First-principles data

With transition-state theory on r2SCAN+rVV10, we obtain for the ligand transfer F* + GeCl4 → Cl* + GeFCl3, which hands Cl to a top Hf atom (originally bonded to 5 F and 1 O) on amorphous HfO$_{2}$ with 6.7×10¹⁴ F atoms/cm² (1.19 nm² cell) (remark: this method missed its lab check on barriers; one patch of a glass that a learned potential made; the barrier may be largely the molecule's release from another site; the products lie above the transition state; the surface is metastable, as it has a lower form) a log10 of the rate of crossing the barrier in s⁻¹ (from the gas at 1 Torr, per free site, 150 °C) of -2.1, a log10 of the rate of crossing the barrier in s⁻¹ (from the gas at 1 Torr, per free site, 250 °C) of -1.6, a log10 of the rate of crossing the barrier in s⁻¹ (from the gas at 1 Torr, per free site, 350 °C) of -1.3, a log10 of the rate constant of crossing the barrier in s⁻¹ (from the adsorbed state, 150 °C) of 1.2, a log10 of the rate constant of crossing the barrier in s⁻¹ (from the adsorbed state, 250 °C) of 3.2 and a log10 of the rate constant of crossing the barrier in s⁻¹ (from the adsorbed state, 350 °C) of 4.5.
Calculations on the etch step (*Ge)2(*GeH)Ge(SH) + HCl(g) → (*Ge)2(*GeH)GeCl + H2S(g) (HCl replacing SH) on SH/H-terminated Ge(100)-(2×1) (one of each per dimer, all SH on one side of the row) (at the Ge that starts bonded to S at 2.27, Ge at 2.45, Ge at 2.46 and Ge at 2.51 Å, whose 2.27 Å bond breaks, 1.28 nm² cell) with transition-state theory on HSE06-D3(BJ)//r2SCAN+rVV10 with a ωB97M-V cluster correction (remark: r2SCAN+rVV10 missed its lab check on barriers) yield a log10 of the rate of crossing the barrier in s⁻¹ (from the gas at 1 Torr, per free site, 25 °C) of -7.8, a log10 of the rate of crossing the barrier in s⁻¹ (from the gas at 1 Torr, per free site, 250 °C) of -3.4, a log10 of the rate of crossing the barrier in s⁻¹ (from the gas at 1 Torr, per free site, 600 °C) of -1.0, a log10 of the rate constant of crossing the barrier in s⁻¹ (from the adsorbed state, 25 °C) of -2.8, a log10 of the rate constant of crossing the barrier in s⁻¹ (from the adsorbed state, 250 °C) of 3.6 and a log10 of the rate constant of crossing the barrier in s⁻¹ (from the adsorbed state, 600 °C) of 7.0.
Calculations on the reaction PH3(g) + Cl* → PH2* + HCl(g) (exchange with a surface group; the molecule's H atom bonds to the surface group's Cl atom, and the rest of the molecule stays on the surface) at a surface Ga atom on otherwise adsorbate-free GaAs(110) surface (a neighbouring As bears H, 1.35 nm² cell) with transition-state theory on ωB97M-V//r2SCAN+rVV10 (remark: not checked against measurements; a lower path may exist; the barrier may be largely the molecule's release from another site; the products lie above the transition state) yield a log10 of the rate of crossing the barrier in s⁻¹ (from the gas at 1 Torr, per free site, 400 °C) of -4.3, a log10 of the rate of crossing the barrier in s⁻¹ (from the gas at 1 Torr, per free site, 550 °C) of -3.0, a log10 of the rate of crossing the barrier in s⁻¹ (from the gas at 1 Torr, per free site, 700 °C) of -2.1, a log10 of the rate constant of crossing the barrier in s⁻¹ (from the adsorbed state, 400 °C) of -0.9, a log10 of the rate constant of crossing the barrier in s⁻¹ (from the adsorbed state, 550 °C) of 1.6 and a log10 of the rate constant of crossing the barrier in s⁻¹ (from the adsorbed state, 700 °C) of 3.3.
With transition-state theory on HSE06-D3(BJ)//r2SCAN+rVV10 with a ωB97M-V cluster correction, we obtain for the reaction O-Ge(OEt)3* + NH3 → O-Ge(NH2)(OEt)2* + EtOH (co-reactant's ligand exchange; following O-H* + Ge(OEt)4 → O-Ge(OEt)3* + EtOH; the grafted Ge is bonded to one O of the surface) on α-cristobalite SiO$_{2}$(101) slab with 4.9 single Si–OH groups per square nanometer of surface (1.63 nm² cell) (remark: r2SCAN+rVV10 missed its lab check on barriers; a higher saddle may lie on the way; the products lie above the transition state) a log10 of the rate of crossing the barrier in s⁻¹ (from the gas at 1 Torr, per free site, 100 °C) of -2.2, a log10 of the rate of crossing the barrier in s⁻¹ (from the gas at 1 Torr, per free site, 200 °C) of -1.6, a log10 of the rate of crossing the barrier in s⁻¹ (from the gas at 1 Torr, per free site, 300 °C) of -1.2, a log10 of the rate of crossing the barrier in s⁻¹ (from the gas at 1 Torr, per free site, 400 °C) of -1.0, a log10 of the rate constant of crossing the barrier in s⁻¹ (from the adsorbed state, 100 °C) of -0.5 and a log10 of the rate constant of crossing the barrier in s⁻¹ (from the adsorbed state, 200 °C) of 1.9.
Calculations on the ligand transfer F* + SiCl3(CH3) → Cl* + SiFCl2(CH3), which hands Cl to a top Si atom (originally bonded to 3 N and 1 F) on β-Si3N4(0001) with 6.0 F and 6.0 NH per nm² (1.50 nm² cell) with transition-state theory on ωB97M-V//r2SCAN+rVV10 (remark: r2SCAN+rVV10 missed its lab check on barriers) yield a log10 of the rate of crossing the barrier in s⁻¹ (from the gas at 1 Torr, per free site, 150 °C) of -22.7, a log10 of the rate of crossing the barrier in s⁻¹ (from the gas at 1 Torr, per free site, 250 °C) of -18.3, a log10 of the rate of crossing the barrier in s⁻¹ (from the gas at 1 Torr, per free site, 350 °C) of -15.3, a log10 of the rate constant of crossing the barrier in s⁻¹ (from the adsorbed state, 150 °C) of -16.0, a log10 of the rate constant of crossing the barrier in s⁻¹ (from the adsorbed state, 250 °C) of -10.8 and a log10 of the rate constant of crossing the barrier in s⁻¹ (from the adsorbed state, 350 °C) of -7.2.